DFT results

NaCoO2 (Pmmn), (010) surface, 8.6 Å film by DFT (PBEsol) => electron work function 3.37 eV
B2 Co3 Sc1 (P6/mmm, hexagonal) by DFT (PBEsol) => electronic density of states near the Fermi level (within about 0.4 eV) 0.586 states/eV per atom
ordered Ge$_{0.375}$Si$_{0.625}$ (R3m, rhombohedral), Ga on the Ge site (site 3 of 3), 1/12 substitution by PW91 (remark: doubtful: it includes the strain energy of another functional's geometry) => energy of substitution 0.40 eV
As2 Ga3 Sb1 (100) (I$\bar{4}$m2, tetragonal), 6.2 Å thick by r²SCAN+D3(BJ) => VBM depth below vacuum 4.82 eV
breithauptite (NiSb), (11$\bar{2}$0) surface plane, 5.9 Å thick by DFT (r2SCAN) => electron work function 4.64 eV
ordered Al$_{0.25}$In$_{0.5}$Ga$_{0.25}$P (Pm, monoclinic) by DFT (r2SCAN) => V/N 22.9 Å^3/atom
GaIn3As4 (R3m) by DFT (PBE) => a 4.301 Å, c 42.17 Å, ρ$_{calc}$ 5.265 g/cm^3, average distance from each atom to its closest neighbor 2.605 Å, shortest nearest-neighbor distance 2.491 Å
ordered Mg$_{0.5}$Zn$_{0.5}$O (P4/mmm, tetragonal), neutral O-site vacancy (next to 4 Mg and 2 Zn), 32 atoms per supercell by WC => calculated width of the largest electronic gap close to E$_F$ 1.587 eV, calculated HOMO-LUMO energy gap ΔE$_{HL}$ 1.587 eV [lab value: Mg0.5Zn0.5O (alloy): band gap 4.5 eV (film)]
Al1 In1 O6 Sc1 Y1 (R3, rhombohedral) by hybrid DFT (HSE06) => calculated width of the largest electronic gap close to E$_F$ 5.112 eV, calculated HOMO-LUMO energy gap ΔE$_{HL}$ 5.112 eV
ordered BiSbSe$_{0.5}$Te$_{2.5}$, sheet by hybrid DFT (HSE06) => calculated width of the largest electronic gap close to E$_F$ 1.087 eV, calculated HOMO-LUMO energy gap ΔE$_{HL}$ 1.087 eV
Hf1 O8 Ti2 V1 (Cm, monoclinic) by DFT (PBE) (remark: doubtful) => m$_h$* (harmonic average over directions) 5.693 m_0
ordered Al$_{0.75}$Ga$_{0.25}$As (Pm$\bar{3}$m, cubic) by PET-MAD-S 1.6 (machine-learned potential) => K$_0$ 86 GPa
Mn1 Sn2 (101) (I4/mcm, tetragonal), 8.2 Å thick by DFT-LDA => electronic density of states near the Fermi level (within about 0.2 eV) 0.708 states/eV per atom, spin polarization P close to the Fermi level -15.84 %, max. atomic spin moment m$_s$ 2.499 Bohr magnetons
Ag1 As2 Cu1 S2 (Pmn2$_1$, orthorhombic), neutral Ag-site vacancy, 24 atoms per supercell by DFT (PBEsol) (remark: doubtful) => electronic density of states near the Fermi level (within about 0.4 eV) 0.177 states/eV per atom
ordered InAs$_{0.5}$P$_{0.5}$ (11$\bar{2}$0) (P3m1, trigonal), 8.4 Å thick by DFT (r2SCAN) => surface formation energy 0.55 J/m2
C3Si5 (R3m) by DFT (PBE) => formation enthalpy 0.21 eV per atom
C3 Hf3 N3 Ti2 Zr1 (P31m, trigonal) by DFT (PBEsol) => V/N 11.2 Å^3/atom
Heusler FeCo$_2$Ge (110), 8.1 Å thick by DFT (PBEsol) => magnetization M 1.30 μB/atom
CSiO4 (I41md), Ga substituting for C, 25% Ga by DFT (r2SCAN) => c 6.953 Å, ⟨d$_{NN}$⟩ (dopant site, 2-fold coordination) 1.740 Å, ΔV/V (per-atom volumes) 0.031 %
As1 In1, (110) film, about 11 Å thick, with antimony in place of the outermost arsenic by DFT (PBE) => calculated minimum direct band gap 0.430 eV
Hf1 O4 Si1 (Pmmm, orthorhombic) by DFT (PBE) => effective mass of electrons 0.48 m_0
rock salt NaCl (110), 6.0 Å thick by PBE+D3 => conduction band minimum below the vacuum level 2.08 eV [lab value: NaCl (Fm-3m): electron affinity 0.5 eV (single crystal, from Ag vacuum threshold minus Ag contact barrier, internal photoemission threshold)]
C1 Ge1 Si2 (R3m, rhombohedral), Sb on the Si site (3-fold site), 7.14% Sb substitution by DFT (PBEsol) => electronic density of states near the Fermi level (within about 0.4 eV) 0.156 states/eV per atom
ordered TiS$_{0.5}$Se$_{1.5}$ (P3m1, trigonal), Te on the Se site (site 2 of 3), 1/12 substitution by DFT-LDA => electronic density of states near the Fermi level (within about 0.4 eV) 0.330 states/eV per atom
Br1 P1 Zn2 (R3m, rhombohedral) by DFT (r2SCAN) (remark: doubtful: the gap is so narrow that the bands may be inverted) => m$_h$* (harmonic average over directions) 0.242 m_0
LiZnP, (110) film, about 14 Å thick, with Cu for the outermost Li by DFT (PBE) => calculated band-gap energy 0.57 eV
Cd1 Sb1 (010) (Pbca, orthorhombic), 12.4 Å thick by DFT-LDA => VBM depth below vacuum 4.61 eV
Hf1 O2 (010) (P2$_1$2$_1$2, orthorhombic), 7.7 Å thick by optB88-vdW => VBM depth below vacuum 3.86 eV
ordered HfGe$_{0.5}$Si$_{1.5}$N$_4$ (Cm, monoclinic) by DFT (PBEsol) => formation enthalpy -0.95 eV per atom
WMoO6 (P4mm), Nb substituting for W, 1 in 4 by DFT-LDA => energy of substitution 0.10 eV
ordered Na$_{0.5}$Li$_{0.5}$NbO$_3$ (R3m, rhombohedral) by MACE-MPA-0 (machine-learned potential) (remark: doubtful: the cell and its end members may not have kept one structure) => mixing energy relative to NaNbO$_3$ and LiNbO$_3$ in the R3m structure 0.147 meV atom⁻¹
4H-SiC (10$\bar{1}$0), H-passivated thin film, t = 5.3 Å by hybrid DFT (HSE06) => conduction band minimum below the vacuum level 1.54 eV